Crystal; Space group; Case; Theory; Mean atomic volume [Å^3/atom]
Sn3SiO8; P2/m; at 10 GPa; r2SCAN; 10.6